fluorinated monoclinic HfO2(-111), with 18.3 F per nm², then modified (O replaced by 2 F: 2.3 per nm²), recoil ejection of HfF2 from the surface, kick along the outward normal to the group HfF2 as a whole, which has 5 Hf-F bonds to the surface and whose Hf lies 1.52 Å below the highest atom, 1.31 nm² cell at 0 K, one trajectory after a recoil of 10.04 eV, the departing fragment being the kicked atoms with any ligands that hung on them, less any that have broken away
functional: r2SCAN molecular dynamics
remark: may be off, as the trajectory didn't conserve energy well
greatest force pulling the departing fragment back: 4.94 eV/Å
vertical rise of the escaping fragment at the force maximum: 1.25 Å